Q: What does DFT-r2SCAN give for Cs4PbO4 (P-1)?
A: The magnetic moment is 0.00 μB per atom.